First-principles data

Li2SnF6 [P-31m] | r2SCAN+rVV10 | conduction-band density of states effective mass: 0.80 m0 | m*_DOS,h: 23.64 m0 | electron effective mass in the lightest direction: 0.81 m0 | heaviest principal electron mass: 0.81 m0 | magnitude of the exchange splitting of the conduction band edge: 0.00 eV | smallest energy separation to the next band among states near the valence band maximum: 0.00 eV
Sr3As2S6 [R3c] | r2SCAN | conduction-band density of states effective mass: 3.32 m0 | m*_DOS,h: 2.69 m0 | minimum CB to CB+1 separation ΔE_min around the CBM: 0.05 eV | electron effective mass in the lightest direction: 1.68 m0 | heaviest principal electron mass: 1.89 m0 | magnitude of the exchange splitting of the conduction band edge: 0.00 eV
Ca4Bi2O9 [P-3c1] | r2SCAN | conduction-band density of states effective mass: 0.51 m0 | m*_DOS,h: 7.38 m0 | minimum CB to CB+1 separation ΔE_min around the CBM: 0.41 eV | electron effective mass in the lightest direction: 0.54 m0 | heaviest principal electron mass: 0.54 m0 | magnitude of the exchange splitting of the conduction band edge: 0.00 eV
MgZnO2 [P4/nmm] | r2SCAN | conduction-band density of states effective mass: 0.31 m0 | m*_DOS,h: 5.49 m0 | minimum CB to CB+1 separation ΔE_min around the CBM: 2.55 eV | electron effective mass in the lightest direction: 0.31 m0 | heaviest principal electron mass: 0.32 m0 | magnitude of the exchange splitting of the conduction band edge: 0.00 eV
Cs4AuI3 [Im-3m] | r2SCAN+rVV10 | conduction-band density of states effective mass: 1.49 m0 | m*_DOS,h: 2.78 m0 | minimum CB to CB+1 separation ΔE_min around the CBM: 0.90 eV | electron effective mass in the lightest direction: 0.43 m0 | heaviest principal electron mass: 0.43 m0 | magnitude of the exchange splitting of the conduction band edge: 0.00 eV
SrCrF4 [I4/mcm] | r2SCAN+rVV10 | conduction-band density of states effective mass: 0.67 m0 | m*_DOS,h: 16.10 m0 | minimum CB to CB+1 separation ΔE_min around the CBM: 0.32 eV | electron effective mass in the lightest direction: 1.12 m0 | heaviest principal electron mass: 1.12 m0 | magnitude of the exchange splitting of the conduction band edge: 0.09 eV
Mg2SnSiP4 [I-4] | r2SCAN+rVV10 | conduction-band density of states effective mass: 0.63 m0 | m*_DOS,h: 1.48 m0 | minimum CB to CB+1 separation ΔE_min around the CBM: 0.19 eV | electron effective mass in the lightest direction: 0.49 m0 | heaviest principal electron mass: 0.56 m0 | magnitude of the exchange splitting of the conduction band edge: 0.00 eV
alpha-PbO2-type GeO2 [Pbcn] | r2SCAN+rVV10 | conduction-band density of states effective mass: 0.25 m0 | m*_DOS,h: 4.73 m0 | minimum CB to CB+1 separation ΔE_min around the CBM: 3.80 eV | electron effective mass in the lightest direction: 0.24 m0 | heaviest principal electron mass: 0.26 m0 | magnitude of the exchange splitting of the conduction band edge: 0.00 eV